Simulation summary

V3Mo3Ge2Si (P-62m) by DFT (r2SCAN) => density of states within about 0.2 eV of the Fermi level 0.455 states/eV per atom
NaCaLuH6 (P-6), -1% biaxial strain in the (0001) plane by hybrid DFT (HSE06) => calculated band gap 4.22 eV
CGeSi$_{4}$ (P3m1, trigonal) by PET-OMAD-S (machine-learned potential) (remark: without LO-TO splitting) => top optical phonon 727 cm⁻¹
MgBeZn$_{2}$Te$_{4}$ (R3m, rhombohedral) by LAK => hole mass (harmonic mean over directions) 0.336 m_e
BaBiAsB$_{2}$O$_{7}$ (R3, rhombohedral) by MS-PBEl => energy of formation -2.02 eV per atom
Sr$_{2}$Au$_{3}$Ge (R$\bar{3}$m, rhombohedral) by vdW-DF-cx => lowest optical phonon at the zone centre (negative if imaginary) 45.26 cm⁻¹
Sn$_{3}$WS$_{2}$Se$_{3}$ (P3m1, trigonal) by r2SCAN+rVV10 => lowest optical phonon at the zone centre (negative if imaginary) 17.38 cm⁻¹
SrTl (Pm$\bar{3}$m, cubic) by PET-OMAD-S (machine-learned potential) => bulk modulus 27 GPa
Mo2Ru2CoIrSi6 (Fmm2), +1.2% shear strain between [010] and [001] by DFT (r2SCAN) => density of states within about 0.4 eV of the Fermi level 0.422 states/eV per atom, energy relative to the unstrained cell 0.191 meV/atom, shear stress 0.345 GPa
ZrSc (Pbcm), 2 + 2 superlattice by HISS => volume 24.4 Å³ per atom
LaAg2GeSi (I4mm) by DFT (r2SCAN) => volume 20.3 Å³ per atom
Ba$_{2}$BeN$_{2}$ (I4/mmm, tetragonal) by DFT (r2SCAN) => calculated smallest direct gap 1.129 eV
Ba$_{2}$ZnO$_{2}$ClBr (I4mm, tetragonal) by DFT (PBEsol) => energy of formation -2.28 eV per atom
Pd$_{3}$Pt$_{3}$Ag$_{2}$ (C2/m, monoclinic) by EAM (force field) => transverse speed of sound in a polycrystal 1.948 km/s, elastic Debye temperature 265.6 K
VFe$_{2}$Cu (I$\bar{4}$m2, tetragonal) by MACE-MPA-0 (machine-learned potential) => volume 11.7 Å³ per atom
In$_{3}$B$_{4}$P$_{4}$As$_{3}$ (R3m, rhombohedral) by optB86b-vdW => density of states within about 0.4 eV of the Fermi level 0.192 states/eV per atom
Ti$_{6}$W$_{3}$Ni$_{2}$Pd (Immm, orthorhombic) by r2SCAN+rVV10 => volume 14.7 Å³ per atom
AgInGa$_{4}$S$_{4}$Se$_{4}$ (P$\bar{4}$2m, tetragonal), under +2.25% shear between [110] and [001] by DFT (PBEsol) => lowest optical phonon at the zone centre (negative if imaginary) 39.91 cm⁻¹
InAlBP$_{3}$ (P3m1, trigonal) by MACE-MPA-0 (machine-learned potential) => lowest optical phonon at the zone centre (negative if imaginary) 61.34 cm⁻¹
RbKBr$_{2}$F$_{2}$ (Cmcm, orthorhombic) by DFT (PBEsol) (remark: without LO-TO splitting) => top optical phonon 302 cm⁻¹
FeSi2 (Fm-3m), +1% biaxial strain in the (111) plane by hybrid DFT (HSE06) => density of states within about 0.2 eV of the Fermi level 0.641 states/eV per atom, mean Fermi velocity 5.534 10⁵ m/s, energy relative to the unstrained cell 0.762 meV/atom, mean in-plane stress, positive in tension 1.065 GPa
NiAg2Sn2 (P-6m2) by PET-OMat-S (machine-learned potential) => bulk modulus 84 GPa
RbSc2Cl7 (Cmmm), +1.5% biaxial strain in the (001) plane by hybrid DFT (HSE06) => calculated band gap 3.87 eV
Na$_{2}$InRhCl$_{6}$ (R3, rhombohedral) by mBEEF => mean electron mass 0.85 electron masses
Sr2OI2 (Ibam) by DFT (PBEsol) => mean electronic relative permittivity 4.115, long-wavelength refractive index (mean over directions) 2.029
TaIrSi (F$\bar{4}$3m, cubic) by DFT (PBEsol) (remark: doubtful) => hole mass (harmonic mean over directions) 0.690 m_e
Ge$_{4}$SSe$_{3}$ (R$\bar{3}$m, rhombohedral) by DFT (r2SCAN) => energy of formation -0.14 eV per atom
AlGe$_{2}$Sb (I$\bar{4}$2d, tetragonal) by CHGNet 0.3.0 (machine-learned potential) (remark: doubtful: it relaxed to a cell whose proportions differ from the given one's by over 8%) => volume 26.5 Å³ per atom
CsRbS (R-3m) by RS-DDH => calculated band gap 3.84 eV
TlRhF6 (R-3) by WC => calculated smallest direct gap 0.802 eV
AlPTe3Se (P1) by DFT (PBEsol) => volume 29.6 Å³ per atom
MgNbGa2 (P4/mmm), on the lattice of MgZrGa2 by DFT (r2SCAN) => calculated band gap 0.00 eV